When HoBi₂O₄Br in P4/mmm (T/K = 600) is calculated with DFT-r2SCAN, the v_median of heat carriers along the axis of largest κ is 2.0 km s⁻¹ and the median τ of heat-carrying phonons along the κ_max direction is 6.7 ps.

We ran DFT-r2SCAN on Ge₂P₂S₆ in P2₁/c (T/K = 300) and found that its median group velocity vg of the heat carriers in the most thermally resistive direction is 1.5 km s⁻¹ and its median lifetime of the phonons responsible for heat conduction along the hardest heat-flow direction is 15 ps.

When NiBSe₃ in C2/m (T/K = 600) is calculated with r²SCAN+rVV10, the median group velocity vg of the heat carriers in the most thermally resistive direction is 1.4 km s⁻¹ and the median lifetime of the phonons responsible for heat conduction along the hardest heat-flow direction is 40 ps.

We ran DFT-r2SCAN on chromium(III) sulfide in P2₁/m (T/K = 600) and found that its median group velocity vg of the heat carriers in the most thermally resistive direction is 2.1 km s⁻¹ and its median lifetime of the phonons responsible for heat conduction along the hardest heat-flow direction is 13 ps.

When KYO₂ in R3̄m (T/K = 600) is calculated with DFT-r2SCAN, the median group velocity vg of the heat carriers in the most thermally resistive direction is 2.3 km s⁻¹ and the median lifetime of the phonons responsible for heat conduction along the hardest heat-flow direction is 4.5 ps.

We ran r²SCAN+U+rVV10 on Mn₃PdO₈ in R3̄m (T/K = 600) and found that its median group velocity vg of the heat carriers in the most thermally resistive direction is 1.5 km s⁻¹ and its median lifetime of the phonons responsible for heat conduction along the hardest heat-flow direction is 19 ps.

We ran DFT-r2SCAN on CrP2O8 in C2/c (at 300 K) and found that its median group velocity vg of the heat carriers in the most thermally resistive direction is 2.1 km s⁻¹ and its median lifetime of the phonons responsible for heat conduction along the hardest heat-flow direction is 6.9 ps.

When RbLaO2 in R-3m (at 600 K) is calculated with DFT-r2SCAN, the v_median of heat carriers along the axis of largest κ is 2.0 km s⁻¹ and the median τ of heat-carrying phonons along the κ_max direction is 2.0 ps.